Computed values

With SevenNet-l3i5 (machine-learned potential), we obtain for a neutral C interstitial in K2PdC2 (P-3m1) (30-atom cell, from the pure elements) a defect formation enthalpy ΔH_f of 2.93 eV.